Simulation summary

Pb2ZrHfO6 (P4mm), on the lattice of Pb2ZrTiO6 by DFT (LDA) (remark: doubtful: it relaxed to a cell whose proportions differ from the given one's by over 8%) => theoretical lowest direct bandgap 2.568 eV
ZnAg6Cl8 (Fm-3m) by DFT-PBEsol => theoretical lowest direct bandgap 0.981 eV
YScGaN3 (#156), on the lattice of YScInN3 by DFT-r2SCAN => theoretical lowest direct bandgap 2.215 eV
Si2GeN4 (#11) by PBE+D3(BJ) => theoretical lowest direct bandgap 3.829 eV